First-principles data

Crystal	Symmetry	Functional	Lightness in the CIE L*a*b* color space	CIE a*	Colour coordinate b*	Chroma (C*ab)
Ti5TaSn2	I4/mmm	DFT-r2SCAN	77	-3	3	4
TiNbSn2Sb2	P4mm	DFT-r2SCAN	77	1	-3	3
Ba2Pt4CuGe3	P-4m2	DFT-r2SCAN	75	-4	7	8
Au3In	P63/mmc	DFT-r2SCAN	82	-1	1	1